[r²SCAN] Ho3Mn9Co2B4 [P6/mmm] (remark: 4f levels left out): calculated VBM–CBM gap = 0.00 eV
[r2SCAN+rVV10] Ta2SiO7 [C2]: cell volume per atom = 12.1 Å3/atom
[r2SCAN+rVV10] LaCu3O2(CO3) [P-1]: ρ = 5.64 g/cm3, decomposition energy ΔEd (compound minus competing phases) = 59 meV atom⁻¹, cohesion energy = 5.52 eV atom⁻¹
[r²SCAN] CdGeMoO6 [P3]: ρ = 5.89 g/cm3, cohesion energy = 4.85 eV atom⁻¹
[r²SCAN] Mn4Co4Ni [P-3m1], (10-12) face: work function φ = 3.99 eV
[r²SCAN] Li2AuSiO4 [C2/c]: cell volume per atom = 11.2 Å3/atom
[r²SCAN] Pa2GeS [P4/mmm]: ρ = 10.22 g/cm3, cohesion energy = 6.04 eV atom⁻¹, DOS at the Fermi level = 0.834 per eV per atom
[r²SCAN] InGeO [P42/mcm]: net magnetization = 0.00 μB per atom